RS-DDH run on RbBrCl2 in R-3m, No. 166, -2% biaxial strain parallel to (0001) finished: calculated lowest direct bandgap = 5.257 eV
r²SCAN+rVV10 run on RhAu8 in I4/mmm finished: DOS near EF (about ±0.2 eV) = 0.478 states/eV per atom
DFT (PBEsol) run on Zn4Pt5Ni in P4/mmm, No. 123 finished: magnetic moment per atom = 0.10 μB/atom
r²SCAN+rVV10 run on ZnNi3 in I4/mmm, No. 139 (remark: doubtful: the average over energy may be far from the value at the Fermi level itself, and can even change the other way) finished: DOS near EF (about ±0.2 eV) = 0.857 states/eV per atom